First-principles data

Crystal, Symmetry, Case, Functional, Result
BaPtCu, "P-6m2, hexagonal", -, PBEsol, electronic density of states near the Fermi level (within about 0.4 eV) 0.440 states/eV per atom
PtAu4, "I4/m, tetragonal", -, BEEF-vdW, electronic density of states near the Fermi level (within about 0.2 eV) 0.322 states/eV per atom
AuGa, "Pnma, orthorhombic", "Si-on-Ga substitution, 12.5% Si-doped", r²SCAN, electronic density of states near the Fermi level (within about 0.4 eV) 0.250 states/eV per atom
WC-type molybdenum mononitride, -, "La-on-Mo substitution, 5.56% La-doped", PBEsol, electronic density of states near the Fermi level (within about 0.4 eV) 0.543 states/eV per atom